1. atomic F adsorbed on Ge(100)-(2×1), with one H on each dimer atom, coverage 0.78 per nm²: r2SCAN+rVV10 (remark: a bond of the surface opens) E_def(surface) 1.81 eV, interaction energy between the deformed adsorbate and the deformed surface -4.99 eV, nonlocal dispersion contribution to the adsorption energy -0.06 eV, ZPE change on adsorption 0.05 eV, harmonic wavenumber of the highest-frequency adsorbate mode 599 1/cm
2. beta-Si3N4, point defect Si_N, on the N site with 3 Si neighbours at a mean 1.73 Å, net spin 1 μB at charge +2 and 0 μB at charge +1: DD-r2SCAN + one-dimensional multiphonon theory with HSE06 coupling (remark: such values missed their lab check badly, and real capture can be far faster) direct non-radiative multiphonon capture cross-section for holes at 300 K, defect initially in charge state +1 1.5e-21 cm²
3. cyclo-SiSiSi adsorbed on Rh(111): rev-vdW-DF2 (remark: an adsorbate's atoms are at most weakly bonded to each other) total net Bader charge summed over the adsorbate atoms 1.98 e, work function shift on adsorption at 1 adsorbate per 1.01 nm² -0.23 eV, highest adsorbate normal-mode frequency (harmonic approximation) 313 1/cm
4. clean Si(001)-2×1, with its top two layers of Ge, reaction SiHCl3(g) → SiHCl2* + Cl* (dissociative adsorption; the two halves go to the two atoms of one dimer) at whichever two nearby dimer atoms give the lowest path (bare Ge and bare Ge), 2.36 nm² cell: transition-state theory on HSE06-D3(BJ)//r2SCAN+rVV10 (remark: r2SCAN+rVV10 missed its lab check on barriers) log10 of the rate coefficient in s⁻¹ for crossing the barrier out of the adsorbed state at 800 °C 9.8, log10 of the rate coefficient in s⁻¹ for crossing the barrier out of the adsorbed state at 1000 °C 10.1
5. electron-attachment-induced fragmentation of vapor-phase HfCl3(NH3) into HfCl2(NH3)⁻ and neutral Cl: ωB97M-V//ωB97X-D3(BJ) (remark: not checked against measurements) thermochemical threshold at 0 K 4.73 eV
6. reaction Ni(iPr-dad)2* → Ni(CH3CH(CH3)NCHCHNC(CH3)CH3)(iPr-dad)* + H* on Al/Ni-terminated NiAl(110) precovered with 12.2 Al per nm², 1.64 nm² cell, iPr-dad: 1,4-diisopropyl-1,4-diazabutadiene: rev-vdW-DF2 (remark: this method missed its lab check on clean surfaces' barriers; it binds differently on the clean surface) change in transition-state energy from the clean surface, with both energies relative to the gas 0.04 eV
7. bare a-InGaZnO4, Si atom (in C6H16NSi; bonded to 2 H and N, and to O of the surface) of reacted SiH3(NiPr2) (split into C6H16NSi (on Ga and O) and H (on Zn)), coverage 0.86 per nm²: r2SCAN ΔSCF on r2SCAN+rVV10 geometries (remark: its lab check passed, but had no case like this; one small patch, and a learned potential made the glass; other products may be lower) binding energy Eb of the silicon 2p3/2 level with respect to the vacuum level of the surface without adsorbates (calibrated to one measured line) 107.61 eV
8. interstitial O at the coincidence interface of NiAl(110) with two sheets of graphene, one solute atom per 1.04 nm², matched at 9:20 surface cells, rotated by 30°, graphene strained by 0.8% and -1.2%: rev-vdW-DF2 (remark: the same calculation in r2SCAN missed its lab check; an idealized interface, with no sites tried inside the graphene) ΔW_sep per solute atom (Rice-Wang), solute on the NiAl fracture surface, negative for embrittlement -0.05 eV
9. Nb (Im-3m), solute Co atoms: r2SCAN (remark: this method missed its lab check) equilibrium activation energy for diffusion by the interstitial mechanism, relative to its most stable site 2.07 eV
10. amorphous In2O3, O atom (bonded to 3 In at 2.04 to 2.08 Å), defect-free, quenched sample 3: HSE06 on r2SCAN geometries (remark: such values missed their lab check; a learned potential made the glass) C_Q(¹⁷O) 5.93 MHz
11. α-quartz SiO2 (P3221), Pt on Si's site: HSE06 (remark: a further charge may be stable) max. stable charge state q 1 e, lowest stable charge state -4 e
12. reactant complex of the gas-phase reaction Si(OCH3)3(CH2CH2CH3) + Si(OH)3(Si(OH)3) → Si(OCH3)2(Si(OH)3)(CH2CH2CH3) + Si(OH)3(OCH3), singlet; second reactant: a molecular model of an oxygen vacancy, which is an Si-Si bond; surface modeled: silica: ωB97X-D3(BJ) entropy change from the isolated reactants at 298 K and 1 bar -201.4 J/(mol K), total Hirshfeld charge of the reactant 1 fragment 0.18 e
13. clean Ge(001)-2×1, reaction BH3(g) → BH2* + H* (dissociative adsorption; BH2 goes to the Ge atom and H to the Ga atom) at the two atoms of one dimer (bare Ge and bare Ga), 2.56 nm² cell: RPBE//r2SCAN+rVV10 (remark: r2SCAN+rVV10 missed its lab check on barriers) activation energy from the adsorbed state 0.70 eV, relative energy of the transition state (zero = separated reactants) -0.30 eV, barrier for the reverse reaction 0.15 eV
14. FeCl(CO)⁺ + CO + 2e⁻ channel in electron ionization of gas-phase FeCl(CO)2: PBE0-D3(BJ)//ωB97X-D3(BJ) (remark: not checked against measurements; a ground state's spin is unsure) thermochemical threshold at 0 K 9.06 eV
15. gas-phase dissociation BBr3(NCMe)⁺ → BBr3⁺ + MeCN, NCMe: acetonitrile: ωB97M-V//ωB97X-D3(BJ) (remark: not checked against measurements) D(0 K) 2.03 eV
16. hexagonal La2O3 (P-3m1), point defect V_La, net spin 0 μB at charge -1 and 1 μB at charge -2, in a metastable form at charge -2: HSE06 + one-dimensional multiphonon theory (remark: a lower electronic state was found; one charge is never the lowest (negative U); the carrier changes its orbital on the way; one vibration describes it poorly; from an extrapolated curve; such values missed their lab check badly, and real capture can be far faster) electron capture cross-section σn at 300 K via direct multiphonon emission, defect charge q = -1 before capture 1.8e-16 cm², electron capture cross-section σn at 150 K via direct multiphonon emission, defect charge q = -1 before capture 7e-17 cm², electron capture cross-section σn at 450 K via direct multiphonon emission, defect charge q = -1 before capture 2.9e-16 cm², direct multiphonon rate coefficient for electron capture at T = 300 K into the defect with initial charge q = -1 2.1e-09 cm³/s, apparent activation energy for thermally activated electron capture, from σn(T) near 300 K, capture at charge -1 0.03 eV
17. clean ruthenium (0001) surface, reaction RuO4 → RuO3* + O* at a full inhibitor layer of aniline (bound by aniline → C6H6N* + ½ H2; 1.9 per nm²), less one molecule per cell,, 1.57 nm² cell: r2SCAN+rVV10 (remark: an unconfirmed saddle) smaller reactive Ru-O separation at the transition state 2.04 Å, longer forming-or-breaking Ru-O distance at the TS 2.33 Å
18. the gas-phase dissociative electron attachment e⁻ + isoprene → CH3CCH2 + C2H3⁻, parent molecule: 2-methyl-1,3-butadiene: B2GP-PLYP-D3(BJ)//ωB97X-D3(BJ) (remark: not checked against measurements) thermochemical threshold at 0 K 4.17 eV
19. TiSi2 (Cmcm), point defect C_Si, the 4c Si site whose nearest neighbor is Si at 2.38 Å: r2SCAN relaxation volume V_rel calculated with a supercell of 216 lattice sites -8.7 Å^3, distance from the point-defect atom to the closest silicon atom 1.98 Å, off-centre displacement of the C defect atom from its site 0.46 Å, Bader charge of the C defect atom -2.13 e
20. m-ZrO2, point defect In_Zr, charge -1, no free-carrier scattering, 1e20 defects/cm³, averaged over directions: r2SCAN + T-matrix and Boltzmann transport (remark: this method missed its lab check on dopants that give free carriers; the defect's scattering is probably a little low; the host's anharmonic force constants fit less well than usual) phonon thermal conductivity degradation (T = 300 K) 6.1 %, 300 K thermal resistivity rise due to defects 6.0 m K/kW
21. single Na atom on freestanding 1H-phase MoSe2 monolayer with two Se vacancies on opposite faces at nearest sites, where it lands: r2SCAN+rVV10 (remark: this method missed its lab check) d⊥ from the sheet mid-plane 2.86 Å
22. clean tungsten (110) surface, reaction HfCp2Me2 → Hf(C5H5)2Me* + Me* (HfCp2Me2 = bis(cyclopentadienyl)dimethylhafnium) at a full inhibitor layer of acetic acid (bound by AcOH → C2H3O2* + ½ H2; 7.4 per nm²), 1.48 nm² cell, gas at 10 Pa: transition-state theory on rev-vdW-DF2//r2SCAN+rVV10 (remark: not checked against measurements; from a constrained structure, not a true saddle; the final products' energy is unknown; with estimated vibrations) log10 of the site-normalised net rate (s⁻¹) at 150 °C, parallel reactions not considered -84.4, log10 of the site-normalised net rate (s⁻¹) at 250 °C, parallel reactions not considered -69.0, log10 of the site-normalised net rate (s⁻¹) at 350 °C, parallel reactions not considered -58.6
23. the reaction HF* → F* + H* on Si-terminated TaSi2(10-12): harmonic transition-state theory on RPBE//rev-vdW-DF2 lg(k_fwd/s⁻¹) at 200 °C 8.3, lg(k_fwd/s⁻¹) at 300 °C 8.8, lg(k_fwd/s⁻¹) at 400 °C 9.2, log10 of the reverse rate constant in s⁻¹ at 300 °C, per site at unit coverages -0.2, common logarithm of the reaction probability per molecule striking the surface from the gas at 300 °C -4.5
24. hydroxylated (-111) face of monoclinic-phase HfO2 with singly coordinated OH at 2.3 nm⁻² and bridging OH at 2.3 nm⁻², band of the bend of OH bonded to two Hf (mixed with the skeletal bend at OH bonded to two Hf; symmetric Hf-O stretch of OH bonded to two Hf; the 5th highest in wavenumber of 5 such; 2 modes per cell) at the reacting site after the step O-H* + HfCl4 → O-HfCl3* + HCl, 1.3 nm² cell: rev-vdW-DF2 (remark: such values missed their lab check in r2SCAN+rVV10; the product may have lower forms; less sure, as it couples to atoms that were held) harmonic vibrational frequency (intensity-weighted average) 479 1/cm